Computed values

formula; symmetry; theory; result
BaAu3Bi; C2/m; r2SCAN+rVV10; "interband ε2 at 3 eV 9.3; interband ε2 at 5 eV 6.3"
tetragonal Sc5Ru4In; P4/mmm; r²SCAN; ⟨ε2^inter⟩ (800–2500 nm) 20
monoclinic La2MnRhO6; C2/m; r2SCAN+U; "number of electrons in occupied 4d states per Rh atom 7.3; rhodium 4d band centre (filled states only, valence band top at zero) -2.53 eV; number of electrons in occupied 2p states per O atom 4.9; oxygen 2p band centre (filled states only, valence band top at zero) -3.73 eV"
rhombohedral Sc3In3ZrSe8; R-3m; r2SCAN+rVV10; "reflectance at 450 nm 41 %; reflectance at 550 nm 39 %; reflectance at 633 nm 36 %; reflectance at 650 nm 36 %"